Simulation summary

We ran HISS on rhombohedral NiFe2Mn in R-3m and found that its mean density of states in a window of roughly ±0.2 eV centred on E_F is 0.354 states/eV per atom, its spin polarization around the Fermi energy is -48.94 % and its largest atomic spin magnetic moment is 3.587 μ_B.
When a (100)-oriented surface of tetragonal GaCoGe in P4/nmm (film thickness 9.8 Å) is calculated with BEEF-vdW, the mean density of states in a window of roughly ±0.2 eV centred on E_F is 0.515 states/eV per atom and the largest atomic spin magnetic moment is 0.000 μ_B.
When the (110) surface of MgZrPd2 in P4/mmm (6.8 Å film) is calculated with r²SCAN, the mean density of states in a window of roughly ±0.2 eV centred on E_F is 0.479 states/eV per atom.
When a (110)-oriented surface of tetragonal Ni4Pd in I4/m (film thickness 8.0 Å) is calculated with HSE06 (remark: doubtful: the run may have ended in a false, metastable or unconverged electronic or spin state), the mean density of states in a window of roughly ±0.2 eV centred on E_F is 0.223 states/eV per atom, the spin polarization around the Fermi energy is -5.00 % and the largest atomic spin magnetic moment is 1.107 μ_B.
We ran r²SCAN+SOC on hexagonal SnAuHf4N2 in P-6m2 and found that its mean density of states in a window of roughly ±0.2 eV centred on E_F is 0.339 states/eV per atom.
We ran optB88-vdW on orthorhombic ordered WSi1.5Ge0.5 in Amm2 and found that its mean density of states in a window of roughly ±0.2 eV centred on E_F is 0.120 states/eV per atom.
We ran HSE06 on a (100)-oriented surface of orthorhombic In3YMg2 in Cmmm (film thickness 9.0 Å) and found that its mean density of states in a window of roughly ±0.2 eV centred on E_F is 0.520 states/eV per atom.
When a (110)-oriented surface of tetragonal Ir8Ru in I4/mmm (film thickness 5.7 Å) is calculated with HISS (remark: doubtful), the mean density of states in a window of roughly ±0.2 eV centred on E_F is 0.888 states/eV per atom.
When the (11-20) surface of Mg2InN in R-3m (6.4 Å film) is calculated with TM, the mean density of states in a window of roughly ±0.2 eV centred on E_F is 0.214 states/eV per atom.
When the (001) surface of Y3Te2S2 in C2/m (14.4 Å film) is calculated with r²SCAN+rVV10, the mean density of states in a window of roughly ±0.2 eV centred on E_F is 0.259 states/eV per atom.
When the (100) surface of Nb6NiCu in I4/mmm (4.6 Å film) is calculated with r²SCAN (remark: doubtful), the mean density of states in a window of roughly ±0.2 eV centred on E_F is 0.986 states/eV per atom.
We ran r²SCAN on Zr2Ti2CrN5 in I4/mmm and found that its mean density of states in a window of roughly ±0.2 eV centred on E_F is 0.392 states/eV per atom, its spin polarization around the Fermi energy is 7.83 % and its largest atomic spin magnetic moment is 2.758 μ_B.
When a (11-20)-oriented surface of rhombohedral Y4SeS2 in R-3m (film thickness 7.7 Å) is calculated with PBEsol, the mean density of states in a window of roughly ±0.2 eV centred on E_F is 0.698 states/eV per atom.
We ran r²SCAN+SOC on monoclinic Cu2Pd6Ge in C2/m and found that its mean density of states in a window of roughly ±0.2 eV centred on E_F is 0.424 states/eV per atom.
When a (11-20)-oriented surface of trigonal Cu2ScCaGe2 in P-3m1 (film thickness 8.4 Å) is calculated with r²SCAN+SOC, the mean density of states in a window of roughly ±0.2 eV centred on E_F is 0.432 states/eV per atom.
When a (11-20)-oriented film of InAuSc (about 9 Å thick, with gallium in place of the outermost indium) is calculated with OFR2, the mean density of states in a window of roughly ±0.2 eV centred on E_F is 0.963 states/eV per atom.